Compound & System & Functional & Remark & Interatomic distance between the reacting ruthenium and sulfur atoms at the transition state [Å] & Interatomic distance between the reacting ruthenium and carbon atoms at the transition state [Å] \\
\hline
clean Cu(111) surface & reaction [CH3S]* + Ru(tmm)(CO)3 → [CH3S]Ru(tmm)(CO)2* + CO (Ru(tmm)(CO)3 = tricarbonyl(trimethylenemethane)ruthenium) at a full inhibitor layer of methanethiol (bound by MeSH → CH3S* + ½ H2; 6.1 per nm²), slab cell with a surface area of 1.48 nm² & r2SCAN+rVV10 & an unconfirmed saddle & 3.29 & 2.81 \\